Simulation summary

| formula | space group | system | theory | lowest zone-center optical phonon frequency (negative if imaginary) [cm⁻¹] |
|---|---|---|---|---|
| monoclinic ordered InP0.5Sb0.5 | No. 12 | - | BEEF-vdW | 64.21 |
| monoclinic CdGeAsSb | No. 9 | -1% biaxial strain in the (100) plane | GGA-PBEsol | 33.35 |